Computed values

zirconium impurity at the (202̄1)[12̄10] symmetric tilt boundary in hexagonal close-packed ruthenium, most stable site, solute coverage of 1 atom per 0.72 nm² | r2SCAN meta-GGA | d_min(Zr-Ru) at the Zr solute: 2.73 angstrom | Bader charge of the Zr solute: 1.62 e | V_Voronoi of the Zr solute: 15.6 Å³